Q: What does AFQMC on the volume (with the RPA's size correction) give for Li2AgAsS4 (I-42m)?
A: The AFQMC bulk modulus is 39.6 GPa, the AFQMC equilibrium volume is 20.49 Å³ per atom and the relative AFQMC correction to the equilibrium volume is -1.6 %.

Q: What does DFT (r2SCAN) give for kesterite Cu2BeSnS4?
A: The mean atomic volume is 18.4 Å³ per atom.

Task: estimate the DFT (r2SCAN) result for Fe5Co6Ge (Immm, #71).
Answer: maximum on-site magnetic moment 3.14 Bohr magnetons, net magnetization 2.14 T, abs((N_↑ − N_↓)/(N_↑ + N_↓)) at EF 4 % and lowest energy among non-FM spin configurations, referenced to FM 161 meV per magnetic atom

Task: estimate the DFT (r2SCAN) result for B2 ScCd.
Answer: mean atomic volume 21.8 Å³ per atom

Task: estimate the diffusion Monte Carlo on cohesion (with LDA's fixed nodes) result for Ba2Ca2As2O (I4/mmm, #139).
Answer: DMC cohesive energy 4.09 eV per atom

Q: What does DFT (r2SCAN) give for Sc3Co8Sn (P3m1, #156)?
A: The mean atomic volume is 13.8 Å³ per atom.

Q: What does DFT (r2SCAN) give for T2-MgAl2C2 (P-3m1)?
A: The E_form is -0.19 eV per atom.

Q: What does diffusion Monte Carlo on cohesion (with LDA's fixed nodes) give for SrCa2P2 (P-3m1, #164)?
A: The DMC cohesive energy is 3.72 eV per atom.